Computed values

Si(110) surface covered with adsorbed chlorine, reaction PH3(g) + Cl* → PH2* + HCl(g) (exchange with a surface group; the two bonds swap partners) at a surface Si atom, periodic surface cell, 1.25 nm² by r²SCAN+rVV10 (remark: includes the strain of a crowded layer) => P-Si distance at the transition state (a bond that the reaction forms) 2.31 Å, H-Cl distance at the transition state (a bond that the reaction forms) 1.43 Å, P-H distance at the transition state (a bond that the reaction breaks) 1.71 Å, Si-Cl distance at the transition state (a bond that the reaction breaks) 3.40 Å, lower bound on the transition state's imaginary frequency 190 cm-1
clean Si(001)-2×1 with a single As atom immediately beneath the site, reaction PH3(g) → PH2* + H* (dissociative adsorption) at the two atoms of one dimer (bare Si and bare Si), periodic surface cell, 2.36 nm² by r²SCAN+rVV10 => P-Si distance at the transition state (a bond that the reaction forms) 2.28 Å, H-Si distance at the transition state (a bond that the reaction forms) 2.00 Å, P-H distance at the transition state (a bond that the reaction breaks) 1.60 Å, lower bound on the transition state's imaginary frequency 928 cm-1
clean Si(001)-2×1 with one Sb atom at the nearest top-layer site of the same type, not bonded to the site, reaction PH3(g) → PH2* + H* (dissociative adsorption) at the two atoms of one dimer (bare Si and bare Si), periodic surface cell, 2.36 nm² by r²SCAN+rVV10 => P-Si distance at the transition state (a bond that the reaction forms) 2.28 Å, H-Si distance at the transition state (a bond that the reaction forms) 2.08 Å, P-H distance at the transition state (a bond that the reaction breaks) 1.56 Å, lower bound on the transition state's imaginary frequency 896 cm-1